Formula  Case  Theory  Remark  log10 of the rate constant in s⁻¹ from the adsorbed state at 300 °C  log10 of the rate constant in s⁻¹ from the adsorbed state at 400 °C
OH-terminated α-cristobalite SiO2(101), 4.9 single SiOH/nm²  reaction O-H* + SbCl3 → O-SbCl2* + HCl (first ligand exchange), 1.63 nm² cell  transition-state theory on rev-vdW-DF2//r²SCAN+rVV10  r2SCAN+rVV10 missed its lab check on barriers; the products lie above the transition state; this method's largest rise lies between other states  7.2  7.9